First-principles data

protolytic elimination of CH4 from Ga(CH3)F2 + HF to form GaF3 in the gas phase
functional: ωB97X-D3(BJ)
Ga–C bond distance (reacting bond, first reactant): 1.93 angstrom
Mayer bond order (MBO) of the reactive Ga–C bond in the first reactant: 1.11
Hirshfeld partial charge on the Ga atom of the first reactant: 0.69 e
reacting H-F bond distance in reactant 2: 0.93 angstrom
MBO(H–F) for the reacting bond in the second reactant: 0.97

product complex for the gas-phase ligand-exchange reaction GaH(C2H5)2 + AlH3 → GaH2(C2H5) + AlH2(C2H5), multiplicity: singlet
functional: ωB97X-D3(BJ)
distance between the Ga and C atoms whose bond is broken in the reaction: 3.88 angstrom
MBO(Ga–C) for the bond broken during the reaction: 0.00
distance between the Al and H atoms whose bond is broken in the reaction: 1.75 angstrom
MBO(Al–H) for the bond broken during the reaction: 0.49
Ga–H distance (bond formed in the reaction): 1.75 angstrom
gallium-hydrogen bond order from Mayer analysis for the bond that the reaction forms: 0.45

intermediate local minimum on the PES of the gas-phase insertion Ga(CH3)3 + SiHCl → Ga(SiHClCH3)(CH3)2, singlet, whose only reacting bonds are the old Ga-C and the new Si-C, off the path
functional: ωB97X-D3(BJ)
distance between the Ga and C atoms whose bond is broken in the reaction: 2.41 angstrom
MBO(Ga–C) for the bond broken during the reaction: 0.27
Ga–Si distance (bond formed in the reaction): 2.96 angstrom
gallium-silicon bond order from Mayer analysis for the bond that the reaction forms: 0.11
Si–C distance (bond formed in the reaction): 2.00 angstrom
silicon-carbon bond order from Mayer analysis for the bond that the reaction forms: 0.90

product complex for the gas-phase ligand-exchange reaction GaH(CH3)2 + AlH3 → GaH2(CH3) + AlH2(CH3), multiplicity: singlet
functional: ωB97X-D3(BJ)
distance between the Ga and C atoms whose bond is broken in the reaction: 3.91 angstrom
MBO(Ga–C) for the bond broken during the reaction: 0.00
distance between the Al and H atoms whose bond is broken in the reaction: 1.75 angstrom
MBO(Al–H) for the bond broken during the reaction: 0.48
Ga–H distance (bond formed in the reaction): 1.75 angstrom
gallium-hydrogen bond order from Mayer analysis for the bond that the reaction forms: 0.46